Q: What does r²SCAN+rVV10 give for the reaction CH3* + H* → CH4(g) (recombinative desorption) at two bonded surface atoms (Ge-CH3 and Ge-H) on Ge(110) surface with its remaining dangling bonds terminated by H (1.36 nm² simulation cell) (remark: the surface rearranged as it relaxed)?
A: The ΔE_ZPE of activation is -0.09 eV and the difference in zero-point energy between the separated products and the reactant state (products minus reactant) is 0.02 eV.